* amorphous phase of In2O3, reaction In-O + HF → In-F + H-O of one molecule with one In-O bond, at one 2.08 Å bond picked for a low transition state, with the attacked In bonded to 5 O, and the leaving O to 3 In at angles of 118° and 119° to the bond, before the molecule comes: r2SCAN+rVV10 (remark: a learned potential made the glass) net charge on the attacked In by Bader partitioning 1.93 e, partial charge (Bader) on the leaving O -1.27 e
* amorphous phase of InGaZnO4, reaction In-O + H2O → In-OH + H-O of one molecule with one In-O bond, at one 2.09 Å bond picked as typical, with the attacked In bonded to 5 O, and the leaving O to 1 Ga, 1 Zn and 1 In at angles of 102° and 137° to the bond, before the molecule comes: r2SCAN+rVV10 (remark: a learned potential made the glass) net charge on the attacked In by Bader partitioning 1.93 e, partial charge (Bader) on the leaving O -1.29 e